Calculated properties

With HSE06 on r2SCAN geometries, we obtain for an O atom (bonded to 2 In and 3 Zn; to 1 In and 3 Zn without the defect; 3.28 Å from the defect) at interstitial H (charge -1; as a hydroxyl; nearest metals Zn at 2.4 Å, Zn at 2.5 Å, Ga at 2.5 Å, Ga at 2.5 Å and In at 2.8 Å) in amorphous InGaZnO4 (remark: such values missed their lab check; a learned potential made the glass; metals trap two of the electrons, and in HSE06 such forms are almost never as stable as charge +1) a quadrupole coupling C_Q of ¹⁷O of 2.91 MHz.